According to HSE06-D3(BJ)//r²SCAN+rVV10, the reaction C6H6N* + H2 → aniline + H* at a full inhibitor layer of aniline (bound by aniline + OH* → C6H6N* + H2O; 2.3 per nm²) on hydroxylated m-ZrO₂(-111) with 4.5 × 10¹⁴ bridging OH/cm² (supercell area of 1.33 nm²) (remark: r2SCAN+rVV10 missed its lab check on layers' densities and losses) has a transition-state energy relative to the adsorbed state of 0.84 eV, an apparent activation energy relative to the separated reactants of 0.74 eV, a ΔE, separated reactants → adsorbed products of 0.44 eV, a reaction energy from the separated reactants to the separated products of 1.84 eV and a by-product desorption energy of 1.40 eV.
At the rev-vdW-DF2//r²SCAN+rVV10 level, the reaction BuNH2 → C4H10N* + H* (by N-H scission, opening one of the surface's Si-O bonds; BuNH2 = butylamine) on amorphous SiO₂ surface bearing 4.1 OH groups per nm² (supercell area of 1.45 nm²) (remark: r2SCAN+rVV10 missed its lab check on barriers; one patch of a glass that a learned potential made; the slab has a lower form) shows a transition-state energy relative to the adsorbed state of 1.65 eV and an apparent activation energy relative to the separated reactants of 0.36 eV.
According to r²SCAN+rVV10, the etch step F2(g) → F (on a further H) + F (on a further N), with the surface's N-H parted, which frees HF (the first reaction of F2 near the Si-N back bond of (*N)SiF3; once the site has reacted with 2 HF) on a-Si₃N₄ slab carrying 4.3 F and 4.3 NH per nm² of surface (at a site with one Si that starts bonded to F at 1.57, F at 1.58, F at 1.58 and N at 1.67 Å, 1.16 nm² cell) (remark: this method missed its lab check on barriers; another bond may react more easily; its edge-sharing tetrahedra may be unusually reactive; no saddle was found; one patch of a glass that a learned potential made; one site of one small amorphous model; the barrier from the intact adsorbed state is unknown; the surface is metastable, as it has a lower form) has an energy barrier measured from the path's initial state of 0.00 eV.
According to HSE06-D3(BJ)//r²SCAN+rVV10, the etch step (*Ge)2(*GeCl)GeCl + HCl(g) → (*Ge)2GeCl2 + *GeHCl (HCl breaking the Ge-Ge dimer bond) on Ge(100)-(2×1):Cl with one Cl on each dimer atom (cell area 1.28 nm²) (remark: r2SCAN+rVV10 missed its lab check on barriers) has an intrinsic barrier from the adsorbed state of 1.61 eV, an E_TS relative to the separated reactants of 1.44 eV, a reverse activation energy of 1.32 eV and an effective activation energy E_a,eff (largest uphill climb from any state to a later one) of 1.61 eV.
At the ωB97M-V//r²SCAN+rVV10 level, the etch step *HfCl + HCl(g) → *HfCl-Cl + H (on 1 O) (HCl splitting its H-Cl bond; once the site has reacted with 1 HCl) on bare (-111) surface of monoclinic HfO₂ (cell area 1.31 nm²) (remark: not checked against measurements; a higher saddle may lie on the way; a lower path may exist; the saddle covers only a later part of the step) shows an activation barrier relative to the initial state of 0.32 eV and an E_TS relative to the separated reactants of -0.81 eV.
At the ωB97M-V//r²SCAN+rVV10 level, the etch step (*Si)SiF3 + HF(g) + H2O(g) → *SiH + H2O(g) + SiF4(g) (HF breaking the last Si-Si back bond, with H2O as the proton's relay; once the site has reacted with 2 HF) on Si(100)-(2×1):H with one H on each dimer atom (cell area 1.18 nm²) (remark: r2SCAN+rVV10 missed its lab check on barriers) shows an intrinsic barrier from the adsorbed state of 1.56 eV, an E_TS relative to the separated reactants of 0.76 eV and a transition-state energy relative to the adsorbed products of 2.77 eV.
At the r²SCAN+rVV10 level, the reaction RuO4 → RuO3* + O* (dissociative adsorption) on pristine TiN(100) surface (surface supercell of 1.16 nm²) (remark: this method missed its lab check on barriers; a higher saddle may lie on the way; other bonds change too; the saddle covers only a later part of the step) shows an activation barrier from the start of the path of 1.77 eV, a TS energy vs. separated reactants of -6.98 eV and a reverse activation energy of 0.82 eV.
At the rev-vdW-DF2//r²SCAN+rVV10 level, the reaction PH3(g) → PH2* + H* (dissociative adsorption; PH2 goes to the Si atom and H to the Ge atom) at neighbouring atoms of two dimers in one row (bare Si and bare Ge) on 2×1-reconstructed clean Si(001) (surface supercell of 2.36 nm²) (remark: r2SCAN+rVV10 missed its lab check on barriers; a state with two lone dangling bonds may have a lower, spin-polarized form) shows a forward reaction barrier from the adsorbed state of 0.60 eV, a TS energy vs. separated reactants of -0.51 eV and a reverse activation energy of 0.82 eV.
At the rev-vdW-DF2//r²SCAN+rVV10 level, the reaction Ru(dmbd)(CO)2* + H2 → RuH(CO)2(dmbd·H)* on Ru(dmbd)(CO)₂* on a-Al₂O₃ (7.2 OH per nm²), formed via Ru(dmbd)(CO)₃ → Ru(dmbd)(CO)₂* + CO (supercell area of 1.11 nm²) (remark: not checked against measurements; a higher saddle may lie on the way; an unconfirmed saddle; one patch of a glass that a learned potential made; the slab has a lower form) shows a transition-state energy relative to the adsorbed state of 1.05 eV and an apparent activation energy relative to the separated reactants of 0.95 eV.
According to ωB97M-V//r²SCAN+rVV10, the reaction AlCH3(g) + H* → AlH(CH3)* (insertion in a surface bond) at a surface Si atom on hydrogen-terminated 4H-SiC(0001) surface (surface supercell of 0.98 nm²) (remark: not checked against measurements) has a forward reaction barrier from the adsorbed state of 0.72 eV, a TS energy vs. separated reactants of 0.47 eV, a reverse barrier relative to an intermediate state of 1.67 eV and a maximum uphill energy along the reaction pathway, from any state to any later one of 0.72 eV.
According to HSE06-D3(BJ)//r²SCAN+rVV10, the reaction N-AlEt2* + H → N-AlEt(CH2CH2)* + H2 (hydrogen abstraction by a radical; following N-H* + AlEt3 → N-AlEt2* + C2H6; the grafted Al is bonded to one N and one NH2 of the surface) on AlN(10-10) terminated by Al–NH₂ and N–H groups (one per surface Al and N, respectively) (simulation cell of area 0.93 nm²) (remark: not checked against measurements) has a barrier height ΔE‡ referenced to the adsorbed reactant state of 0.08 eV, an energy of the transition state with respect to the infinitely separated reactants of 0.14 eV, a reverse energy barrier from the product state before desorption of 0.55 eV and an overall energy barrier including desorption (largest rise from any state to a subsequent one) of 0.14 eV.
According to r²SCAN+rVV10, the etch step CHF3(g) → CHF2 (on 1 O and 1 Ti) + F (on 1 Ti) (CHF3 breaking its C-F bond) on bare anatase TiO2(101) (1.16 nm² cell) (remark: not checked against measurements) has an intrinsic barrier from the adsorbed state of 1.59 eV, an E_TS relative to the separated reactants of 1.06 eV, a reverse activation energy of 2.39 eV and an effective activation energy E_a,eff (largest uphill climb from any state to a later one) of 1.59 eV.